DFT results

Crystal  Space group  System  Theory  Remark  Top optical phonon [cm⁻¹]
ZrSn2S3Se3  P3m1  -  PET-OMat-S+D3(BJ) (machine-learned potential)  without LO-TO splitting  323
B3AlP2Sb2  P3m1  -  PBEsol  without LO-TO splitting  690
Sc4RuCo  I422  -  PBEsol  without LO-TO splitting  255
Ga4NP2As  Cm  +2.4% biaxial strain in the (001) plane  PBEsol  without LO-TO splitting  541
In4NP2Bi  P3m1  -  HSE06  without LO-TO splitting  530
CdZn4SeTe4  R3m  -2.4% biaxial strain in the (10-10) plane  Stillinger-Weber (force field)  without LO-TO splitting  306
Ag2Zn  I4/mmm  +1.2% biaxial strain in the (100) plane  optB88-vdW  doubtful: the differences between the cells may be largely numerical noise or rounding; without LO-TO splitting  165
Ti2Pt2Ni2InAl  P-4m2  at 3 GPa  MACE-MPA-0 (machine-learned potential)  without LO-TO splitting  328